Compound & Case & Method & Remark & Final-state (screening) part of the N 1s shift (relative to the substrate's own line) [eV] \\
\hline
AlN(0001) with 75% NH$_{2}$ and 25% NH$_{3}$ on the top-layer Al sites & surface N atom (bonded to 3 H and Al; donating an H bond to F, donating 2 H bonds to N; level with the adsorbate-free surface's top heavy atom) beside reacted XeF2 (split into Xe (with no bond to the surface), F (with no bond to the surface) and F (on Al)), coverage 1.00 per nm² & r2SCAN ΔSCF on r2SCAN+rVV10 geometries & its lab check passed, but had no case like this; the slab has an unscreened polarization field; other products may be lower & 1.33 \\